Calculated properties

[r2SCAN+rVV10] short-circuited TaN(111)/Hf0.5Zr0.5O2(001)/TaN(111) capacitor with a polar Pca2_1 film and Ta-terminated electrodes, 8 cation planes thick, ordered alloy, rock-salt TaN strained to fit the film, abrupt single-domain model, polarization counted from cubic fluorite, with 1/2 N added for each outermost cation at its top interface, polarized toward the top interface, at the interface that the polarization points toward (remark: not checked against measurements; an electrode reconstructed; the film became distorted at an interface; the film reconstructed here): signed distance from the film's outermost cation plane to its outermost oxygen atom (outward positive) = 1.61 angstrom
[r2SCAN+rVV10] polar o-phase (Pca21) Hf0.5Zr0.5O2 (111) layer between two grounded Rh (111) contacts, 6 cation planes thick, ordered alloy, fcc Rh strained to fit the film, abrupt single-domain model, polarization counted from cubic fluorite, with 1/2 O added and 1/2 H added for each outermost cation at its top interface, polarized away from the top interface, at the interface that the polarization points away from (remark: not checked against measurements): signed distance from the film's outermost cation plane to its outermost oxygen atom (outward positive) = 2.23 angstrom